Calculated properties

crystal, space group, system, functional, remark, result
cubic diamond (C), -, "Ru substitutional (Ru(C)), charge +1, spin 1/2, about D2d symmetry, nucleus: C with 4 C at 1.54 to 1.56 Å, 2.97 Å from the atom with the most spin, mean of 4 alike", PBEsol on HSE06 geometries, another electronic state than HSE06's; not a gapped ground state in this method, ¹³C Fermi contact term a -0.55 MHz; b(¹³C) (where A∥ = a + 2b) 0.59 MHz; spin density integrated over the atom's Voronoi cell 0.003 electrons
hydroxylated α-Al2O3(0001) (15.3 bridging OH/nm²), -, "loss peak (mostly the O-H stretch of weakly hydrogen-bonded OH bonded to two Al) in the infrared difference spectrum (after less before, reacting groups only, field normal to the surface, 20 cm-1 line width) of the step O-MoCl4* + H2O → O-MoCl3(OH)* + HCl (earlier: MoCl5 binds at O-H and loses Cl as HCl), in-plane cell area of 1.4 nm²", r2SCAN+rVV10, not checked against measurements; the product may have lower forms, "decrease in IR intensity per cell (single-line equivalent, matched by peak height) 120 km/mol"
amorphous In-Ga-O with In:Ga = 1:1, -, "O atom (bonded to 3 Ga; 2.72 Å from the defect) at an O vacancy with one H 3.7 Å away (charge -1; as H on metal; the missing O was bonded to 1 In and 2 Ga; the metals nearest to the vacant site are In at 1.5 Å, In at 2.0 Å, In at 2.4 Å, In at 3.3 Å and Ga at 3.3 Å)", DFT-r2SCAN, "not checked against measurements; a learned potential made the glass; it may ionize in a larger cell; metals trap two of the electrons, and in HSE06 such forms are almost never as stable as charge +1; without the cell's charged background, about 0.2 eV higher per unit of positive charge; with the core hole its sign may differ", "O 1s BE shift (initial state only) vs. mean O BE of the defect-free film 0.36 eV; O 1s BE shift (initial state only, same atom, defective minus pristine) -0.03 eV"
dissociation of Si3H8* into SiH3SiH2* and SiH3* on the Si-terminated Mo3Si(110) slab precovered by N(CH3)2 at 3.7 per nm², -, in-plane cell area 1.35 nm², optB88-vdW//rev-vdW-DF2, "not checked against measurements; the layer rearranges into a higher form than its reference, and a lower one may exist; an adsorbate has partly split; the search may have missed a lower arrangement of the layer", reaction energy with each species adsorbed separately -0.65 eV
HfZrO4, Pc, "Mg on Hf's site next to W on Hf's site, polar orthorhombic phase, Hf and Zr in alternate (001) planes, charge +1, spin 1/2, about C1 symmetry, nucleus: O with 2 Zr at 2.04 to 2.12 Å and 1 Hf at 2.16 Å, 2.8 Å from the atom with the most spin", DFT-HSE06, -, ¹⁷O Fermi contact term -5.36 MHz; ¹⁷O anisotropic HFCC A_aniso (A∥ = A_iso + 2A_aniso) -4.39 MHz; ¹⁷O nuclear quadrupole coupling e²Qq/h 2.13 MHz; EFG asymmetry parameter η 0.81; spin density integrated over the atom's Voronoi cell 0.023 electrons; PAW-sphere s spin population of the atom 0.001 electrons
cubic ordered In0.25Al0.75As, "P-43m, no. 215", "Ta interstitial (Ta(i)), ordered alloy", G0W0@r2SCAN + r2SCAN relaxation energies, "a lower state may be missing; spin-orbit coupling matters here, and is left out; less sure for a partly filled d or f shell; not converged with the cell's size; not checked against measurements", (0/−) charge transition level above the VBM 2.15 eV
monoclinic ZrO2, -, "Ge–Sr complex (Ge(Zr)–Sr(Zr)), charge -1, spin 1/2, about C1 symmetry, nucleus: Zr with 7 O at 2.07 to 2.21 Å, 2.16 Å from the atom with the most spin", r2SCAN on HSE06 geometries, "this charge is never the stable one; the sign means little, as η is near 1", CQ(⁹¹Zr) -23.8 MHz
"Zr_Al in RuAl(110) (top surface layer, Al/Ru-terminated)", -, -, r2SCAN+rVV10 on rescaled rev-vdW-DF2 geometries, the same calculation in rev-vdW-DF2 missed its lab check on pure metals; the slab may have a lower magnetic state, substitution energy of Zr for Al relative to bulk Zr and bulk Al -0.48 eV; segregation energy relative to the equivalent site 4.2 Å below the surface (negative if this site is favored) -0.49 eV
N at the Ta-terminated Cu(111)/B1-TaN(111) coincidence interface, -, "1 solute per 0.72 nm², 13:9 surface unit cell match, twist angle 13.9°, TaN strain -2.3% and -2.3%", RPBE, "the same calculation in r2SCAN missed its lab check; an idealized interface, with no sites tried inside the TaN; the partner has distorted; the conductor would break within itself first", "ΔW_sep per solute atom (Rice-Wang), solute on the Cu fracture surface, negative for embrittlement 1.99 eV"
Co on the Ni site at the (111) twin boundary in MnP-type NiSi, -, number of solute atoms per unit GB area = 0.88 nm⁻², RPBE, not checked against measurements; the solute's site lies off the boundary plane, "E_seg (best site, relative to the matching site in bulk NiSi, negative if bound) 0.04 eV"
cleavage of SiH2I2* into SiHI2* + H* on a CoSi2(111) slab terminated by Si and pre-covered by 6.3 CH2CHCH2 per nm², -, in-plane cell area 1.12 nm², optB88-vdW//rev-vdW-DF2, "the same calculation in rev-vdW-DF2 missed its lab check on clean surfaces' barriers; the surface itself rearranges; the layer rearranges into a higher form than its reference, and a lower one may exist; the search may have missed a lower arrangement of the layer; the barrier may be too low, as DFT didn't follow the whole path", transition-state energy relative to the adsorbed reactant 1.86 eV; ETS − E(gas-phase reactant) 1.19 eV
amorphous InGaZnO4 of low density (5.24 g/cm³), -, "Ga atom (bonded to 4 O; 3.60 Å from the defect) at an O vacancy with one H 2.5 Å away (charge -1; as H on metal; the missing O was bonded to 1 In and 2 Zn; the metals nearest to the vacant site are Zn at 1.2 Å, In at 1.9 Å, Zn at 2.8 Å, Ga at 3.1 Å and Ga at 3.4 Å)", DFT-r2SCAN, "such values missed their lab check; a learned potential made the glass; metals trap two of the electrons, and in HSE06 such forms are almost never as stable as charge +1", NQCC C_Q for Ga-71 15.9 MHz; EFG asymmetry parameter η 0.54
uncoated rutile-phase SnO2(110), -, "ordered monolayer of the thiol C11H22S (R-SH → RS* + H*, R = undec-10-enyl, H* on a surface anion)", r2SCAN+rVV10 on rev-vdW-DF2 geometries, "not checked against measurements; sensitive to the slab's thickness; a small difference, which magnifies errors", differential reaction energy per molecule from 2.33 to 3.11 molecules/nm² (negative = favorable) -2.4 eV; differential reaction energy per molecule from 3.11 to 4.66 molecules/nm² (negative = favorable) -0.9 eV
monoclinic Ga2O3, -, "Na replacing Ga (Na(Ga)), Ga site in a shell of 6 O, mean radius 2.00 Å, charge states +2 and +1 with net moments of 2 μB and 1 μB respectively", DFT-HSE06, "from an extrapolated curve; such barriers missed their lab check, and real ones can be far lower", "electron capture barrier Eb (classical, CCD, initial charge state q = +2) 1.81 eV"
hydroxylated (101) face of α-cristobalite SiO2 with 4.9 OH nm⁻² present as single silanols, -, "band of the O-C stretch of CH3 bonded to O (the higher in wavenumber of 2 such; one mode per cell) at the reacting site after the step O-Hf(OMe)3* → O-HfH(OMe)2* + H2C=O (earlier: Hf(OMe)4 monomer binds at O-H and loses OMe as MeOH), in-plane cell area of 1.6 nm²", DFT-PBEsol, "not checked against measurements; another conformer than in r2SCAN+rVV10; the product may have lower forms; rough, from few k-points", in-plane IR intensity per cell (x + y) 110 km/mol
monoclinic HfO2, "P21/c, no. 14", "Zr–O complex (Zr(Hf)–O(i)), charge -1, spin 1/2, about C1 symmetry, nucleus: O with 3 Hf at 2.05 to 2.10 Å, 4.44 Å from the atom with the most spin", PBEsol on HSE06 geometries, this charge is never the stable one, ¹⁷O Fermi contact term -4.81 MHz; ¹⁷O anisotropic HFCC A_aniso (A∥ = A_iso + 2A_aniso) -4.38 MHz; ¹⁷O nuclear quadrupole coupling e²Qq/h -0.60 MHz; spin density integrated over the atom's Voronoi cell 0.027 electrons
C_Si defect near the SiO2/4H-SiC(11-20) interface after nitridation of the SiO2, -, "0.9 Å into the 4H-SiC from interface 1, at a site bonded to 1 C + 2 N + 1 O, Fermi level at the VBM of 4H-SiC, against graphite and Si", DFT-r2SCAN, one site in one model; not checked against measurements, defect formation energy in charge state +1 5.91 eV; defect formation energy in charge state 0 5.70 eV; defect formation energy in charge state -1 8.54 eV; defect formation energy in charge state -2 11.91 eV
cubic Y2O3, -, "Bi replacing Y (Bi(Y)), Y site in a shell of 6 O, mean radius 2.28 Å, charge states +1 and 0 with net moments of 1 μB and 0 μB respectively", DD-r2SCAN, one charge is never the lowest (negative U); such values missed their lab check, "Eem^vert (e⁻ capture, initial q = +1) 3.31 eV; optical ionization energy (vertical) for electron detrapping from charge 0 5.53 eV"
"thermal ALD of Ni on Ni(111) from Ni(tmeda)Cl2, then HCHO", -, "doses: 10 Pa for 2 s then 100 Pa for 10 s, with 5 s purges, tmeda: tetramethylethylenediamine", a mean-field microkinetic model on rev-vdW-DF2 (worse than guessing on published processes), "this model missed its lab check; may miss an oxide, with no Hubbard U; the model has no sink for the precursor's carbon, so any that stays limits growth; self-limited growth", net per-cycle Ni growth at 300 °C 3.3 atoms/nm²
h-BN, -, "C–vacancy complex (C(N)–V(B)), at the measured lattice, charge -1, spin 1/2, about C1 symmetry, nucleus: C with 2 B at 1.56 to 1.69 Å and 1 N at 1.59 Å, part of the defect and with the most spin", DD-PBE0 on HSE06 geometries, "a lower, rearranged state exists", ¹³C Fermi contact term a 75.5 MHz; b(¹³C) (where A∥ = a + 2b) 58.1 MHz; spin density integrated over the atom's Voronoi cell 0.621 electrons
4H-SiC, -, "N–Si complex (N(C)–Si(C)), 4H polytype, charge 0, spin 1/2, on the hexagonal site of C and the quasi-cubic site of C, about Cs symmetry, nucleus: C with 4 Si at 1.88 to 1.89 Å, 5.26 Å from the atom with the most spin", DFT-HSE06, this charge is never the stable one, smallest-magnitude principal value of the ¹³C hyperfine tensor 18.2 MHz; intermediate-magnitude principal value of the ¹³C hyperfine tensor 18.3 MHz; largest-magnitude principal value of the ¹³C hyperfine tensor 18.8 MHz; core contribution to A_iso(¹³C) 0.60 MHz
amorphous In-Zn-O with In:Zn = 1:3, -, "Zn atom (bonded to 4 O at 1.92 to 1.99 Å) (the higher in coupling of 2 such), defect-free quenched configuration #6", r2SCAN with semicore states, such values missed their lab check; a learned potential made the glass, ⁶⁷Zn NQCC (C_Q) 19.4 MHz
reaction Mo(N(CH3)2)4* → Mo(CH3NCH2)(N(CH3)2)3* + H* on Si-terminated tetragonal MoSi2(112) precovered with 6.1 Cl per nm², -, in-plane cell area 1.65 nm², harmonic transition-state theory on RPBE//rev-vdW-DF2, "the surface itself rearranges; the layer rearranges into a higher form than its reference, and a lower one may exist; the search may have missed a lower arrangement of the layer; may include a further rebuilding of the surface; any barrier to entering the layer is left out; may be too fast, as any rise to the separated fragments isn't counted", log10 of the unblocked reaction probability per gas-surface encounter at 300 °C (no blocking by the layer) -46.4
zinc-blende AlAs, F-43m, "Si on Al's site next to Si on Al's site, in its lowest form at each charge", DD-r2SCAN, not checked against measurements, "relaxation volume in charge state 0 -5.3 Å³; (dE_f/dε_∥)_min over orientations, (001) biaxial strain, tension positive, q = 0 11 meV/%; (dE_f/dε_∥)_max over orientations, (001) biaxial strain, tension positive, q = 0 35 meV/%; dE_f/dε for uniaxial stress ∥ [110] (ε > 0 in tension, q = 0, min. over orientations) -22 meV/%; strain derivative of the defect formation energy for uniaxial stress along [110] (tensile strain positive), charge state 0, maximum over defect orientations 37 meV/%"